First-principles data

amorphous form of InGaZnO<sub>4</sub>, In atom (with a share of the trapped electrons; neighbours O at 2.13, 2.21, 2.32 and 2.35 Å; nearest metal Zn at 2.89 Å; 3.44 Å from the defect) at an O vacancy holding one H (charge -1; as H on metal; the missing O was bonded to 1 In, 1 Ga and 2 Zn; nearest metals Ga at 1.7 Å, Zn at 2.0 Å, Zn at 2.4 Å, In at 3.1 Å and Ga at 3.2 Å) by LAK ΔSCF on r²SCAN geometries (remark: not checked against measurements; a learned potential made the glass; it may ionize in a larger cell; metals trap two of the electrons, and in HSE06 such forms are almost never as stable as charge +1; without the cell's charged background, about 0.2 eV higher per unit of positive charge) -> In 3d BE shift vs. mean In BE of the defect-free film -0.72 eV
amorphous form of In<sub>2</sub>O<sub>3</sub>, In atom (neighbours O at 2.08, 2.16, 2.17, 2.21 and 2.26 Å; H at 1.98 Å; nearest metal In at 3.30 Å; 1.98 Å from the defect) at an O vacancy holding one H (charge +1; as H on metal; the missing O was bonded to 3 In; nearest metals In at 2.0 Å, In at 2.2 Å, In at 2.5 Å, In at 3.2 Å and In at 3.7 Å) by r²SCAN ΔSCF (remark: not checked against measurements; a learned potential made the glass; without the cell's charged background, about 0.2 eV higher per unit of positive charge) -> In 3d BE shift vs. mean In BE of the defect-free film -0.16 eV